Computed values

In5GaSb6 (space group C2, monoclinic), (100) face, d_slab = 20.5 Å / r2SCAN+D4 / surface energy 0.54 J/m2
Ba2IrPdIn4 (space group Amm2), (010) surface, 9.0 Å film / PET-OMat-S (machine-learned potential) / surface energy 0.69 J/m2
VRu3 (space group P63/mmc, hexagonal), (0001) face, d_slab = 8.4 Å / r2SCAN+SOC / surface energy 2.30 J/m2
La2RuZn4 (space group P4/nmm), (100) surface, 3.5 Å film / DFT-PBEsol / surface energy 1.25 J/m2
Pd2NiAu3Sn6 (space group C2/m), (110) surface, 12.1 Å film / MACE-MPA-0 (machine-learned potential) / surface energy 0.71 J/m2
Sc4Rh2CoPd (space group R-3m, rhombohedral), (10-10) face, d_slab = 5.2 Å / HISS (remark: doubtful: it includes the strain energy of another functional's geometry) / surface energy 1.82 J/m2
MoInO4 (space group Cmmm, orthorhombic), (010) face, d_slab = 13.6 Å / DFT-HSE06 (remark: doubtful: it includes the strain energy of another functional's geometry) / surface energy 0.73 J/m2
GaP (space group P42/mnm, tetragonal), (100) face, d_slab = 13.3 Å / DFT (LDA) (remark: doubtful: it includes the strain energy of another functional's geometry) / surface energy 0.65 J/m2 [observed: GaP (F-43m): surface energy = 2.6 J/m² (single crystal, (100) face, indentation bend fracture)]
Fe2Al (space group P-3m1), (0001) surface, 7.6 Å film / MEAM (force field) / surface energy 1.88 J/m2
Ta2Ti3C5 (space group Immm, orthorhombic), (001) face, d_slab = 7.7 Å / DFT-r2SCAN / surface energy 3.53 J/m2
YPdAl (space group Pnma), (001) surface, 15.3 Å film / DFT-PBEsol / surface energy 1.59 J/m2
MgNiSn2 (space group Cmmm, orthorhombic), (100) face, d_slab = 11.5 Å / DFT (LDA) (remark: doubtful: it includes the strain energy of another functional's geometry) / surface energy 0.92 J/m2
Zr6C5 (space group C2/m), (110) surface, 14.2 Å film / PET-MAD-S 1.6 (machine-learned potential) / surface energy 2.60 J/m2
RhAuCuZn (space group F-43m), (110) surface, 10.6 Å film / DFT-r2SCAN / surface energy 1.54 J/m2
Sc3Pd7 (space group C2/m, monoclinic), (100) face, d_slab = 14.1 Å / WC (remark: doubtful: it includes the strain energy of another functional's geometry) / surface energy 1.68 J/m2
Ta2Pd3 (space group I4/mmm, tetragonal), (110) face, d_slab = 7.9 Å / TM (remark: doubtful: it includes the strain energy of another functional's geometry) / surface energy 2.67 J/m2
HfRuPdGa (space group I-4m2, tetragonal), (100) face, d_slab = 4.2 Å / r2SCAN+rVV10 / surface energy 2.13 J/m2
BaTiF6 (space group R-3m), (11-20) surface, 7.4 Å film / HISS+SOC (remark: doubtful: it includes the strain energy of another functional's geometry) / surface energy 0.18 J/m2
SrNiO3 (space group P63mc, hexagonal), (10-10) face, d_slab = 13.9 Å / SOGGA (remark: doubtful: it includes the strain energy of another functional's geometry) / surface energy 0.65 J/m2
PdNi2B (space group Cmcm, orthorhombic), (001) face, d_slab = 6.6 Å / optB88-vdW (remark: doubtful: it includes the strain energy of another functional's geometry) / surface energy 2.26 J/m2
Ru2Co (space group P-3m1, trigonal), (0001) face, d_slab = 18.9 Å / HISS (remark: doubtful: it includes the strain energy of another functional's geometry) / surface energy 2.54 J/m2
AuCoO2 (space group R-3m), (11-20) surface, 7.2 Å film / PET-OMat-S (machine-learned potential) / surface energy 1.03 J/m2
Fe4Co (space group Fmmm, orthorhombic), (010) face, d_slab = 7.9 Å / DFT-PBEsol / surface energy 2.81 J/m2
Fe2Ni7 (space group P-31m, trigonal), (0001) face, d_slab = 12.0 Å / DFT-PBEsol / surface energy 2.19 J/m2